When CHOH adsorbed on the Ru(0001) surface with 1.9 preadsorbed EtCp ligands per nm² (simulation cell of 1.59 nm² in the surface plane) is calculated with RPBE//rev-vdW-DF2 (remark: the same calculation in rev-vdW-DF2 missed its lab check on clean surfaces; an adsorbed state may be short-lived), the formation energy (against CH4(g), H2O(g) and H2(g)) is 2.28 eV. We ran rev-vdW-DF2 on cleavage of iodine from surface-bound SiCl2I2, with SiCl2I and I both staying adsorbed, on NiSi2(111) terminated by silicon (remark: this method missed its lab check) and found that its activation barrier from the adsorbed reactant is 0.35 eV and its energy of the transition state relative to the gas-phase reactant is -0.25 eV. When the electron-induced loss of a singly charged bromine cation from gas-phase SnClBr leaving neutral SnCl and 2 free electrons is calculated with CCSD(T)//ωB97X-D3(BJ) (remark: not checked against measurements), the thermochemical threshold energy at 0 K is 15.01 eV. We ran harmonic transition-state theory on optB88-vdW//rev-vdW-DF2 on the dissociation of adsorbed COOH into adsorbed CO2 and H on the Co/Si-terminated CoSi2(110) surface (remark: the same calculation in rev-vdW-DF2 missed its lab check on barriers) and found that its log10 of the forward rate constant in s⁻¹ (200 °C) is 5.1, its log10 of the forward rate constant in s⁻¹ (300 °C) is 6.5, its log10 of the forward rate constant in s⁻¹ (400 °C) is 7.5 and its log10 of the backward rate constant in s⁻¹ (300 °C, per site at unit coverages) is 5.4. When aqueous Si-Si bond oxidation by H2O2 with added HF in the Si(SiH3)2(OH)-SiH3 cluster used to model silicon (3 more explicit waters, c(etchant) = 1 mol/L, etchant preassembled, oxidation in one step) is calculated with LC-ωPBE-D3(BJ)/SMD//B3LYP-D4 (remark: this method missed its lab check; the change with temperature is unreliable), the log10 of the Eyring rate per bond in s⁻¹ (80 °C, 1 mol/L of preassociated etchant) is -6.9. We ran DFT-r2SCAN on Y-doped wurtzite GaN with Y on 33.3% of cation sites ((0001) thin film under +2% biaxial strain, one quasirandom Ga32Y16N48 supercell) (remark: not checked against measurements) and found that its electromechanical coupling kt² is 13.0 %. When the MnP-type NiSi(010) / 4 atomic planes of hcp Ti(0001) / bcc W(110) junction (bottom layer first, near-coincidence cell with 3, 12 and 13 surface unit cells, strain no more than 2.9%, twist angles between neighbouring crystals' close-packed directions θ1 = 13°, θ2 = 0°) is calculated with DFT-r2SCAN (remark: an idealized interface), the interlayer spacing (between the lower NiSi and the Ti) is 1.94 Å, the shortest Si-Ti distance (between the lower NiSi and the Ti) is 2.49 Å and the shortest Ni-Ti distance (between the lower NiSi and the Ti) is 2.64 Å. When the K–Pt pair (neutral atoms, isolated) (lowest-energy state found, zero impact parameter, as a function of c.m. collision energy) is calculated with scalar-relativistic r2SCAN (remark: not checked against measurements; lacks spin-orbit coupling, which matters here), the distance of closest approach (at 1 eV) is 1.816 Å, the distance of closest approach (at 3 eV) is 1.717 Å, the distance of closest approach (at 10 eV) is 1.543 Å, the distance of closest approach (at 30 eV) is 1.336 Å and the distance of closest approach (at 100 eV) is 1.079 Å.